Calculated properties

formula & symmetry & method & remark & mixing energy relative to Tl$_{2}$SeBr$_{6}$ and In$_{2}$SeBr$_{6}$ in the I4/m structure [meV/atom] \\
\hline
tetragonal InTlSeBr$_{6}$ & I$\bar{4}$ & DFT-PBEsol & doubtful: the cell and its end members may not have kept one structure & 0.100 \\